Calculations on a Re_Mg center (4-fold site) in Mg2SiO4 in Cmc2_1, No. 36 (1 out of 12) with r²SCAN+D3(BJ) (remark: doubtful: it includes the strain energy of another functional's geometry) yield a substitution energy of 8.87 eV.
With PBEsol+DMFT, we obtain for Y2AlCo2Ir in C2/m, No. 12 a largest lasting moment of a d shell in the paramagnet of 0.307 μB, a largest instantaneous moment of a d shell of 1.459 μB and a mass enhancement of the quasiparticles of 1.387.
With DFT-r2SCAN, we obtain for a C_i[0] center in ordered Hf0.5Zr1.5AlC in P3m1, No. 156 (32-atom simulation cell, with respect to the elemental phases) a defect formation energy of 0.94 eV.
Calculations on the (110) surface plane of anatase TiO2 (t_film = 5.3 Å) with DFT (LDA) yield a theoretical band gap of 2.82 eV. Experiment gives bulk TiO2 (anatase, I41/amd) a band gap of 3.2 eV (bulk value).
Calculations on a C_B center in Pt3B in P6_322, No. 182 (1 out of 6) with DFT-r2SCAN yield a density of states within about 0.4 eV of the Fermi level of 0.402 states/eV per atom.
Calculations on ordered In0.75Al0.25P0.75As0.25 in Pmm2, No. 25 with DFT-r2SCAN yield a lattice constant a of 4.126 Å, a lattice constant b of 8.274 Å and a lattice constant c of 5.838 Å.
With DFT-PBEsol, we obtain for the (110) surface plane of Zr2Co3Si4 in Cmce, No. 64 (t_film = 4.8 Å) a work function of 4.51 eV.
Calculations on the (10-10) surface plane of CoPt5 in P-62m, No. 189 (t_film = 4.1 Å) with HISS yield a work function of 5.08 eV.